At the rev-vdW-DF2 level, solid Ni(C9H21Si2)2 (C9H21Si2 has SMILES C[Si](C)(C)C=C[CH-][Si](C)(C)C) (molecular crystal, space group P-1) (remark: this method missed its lab check on differences between like compounds; probably too high, as the crystal has no thermal expansion or disorder) shows a Δ_subS at 298 K and 1 bar of 235 J/(mol K).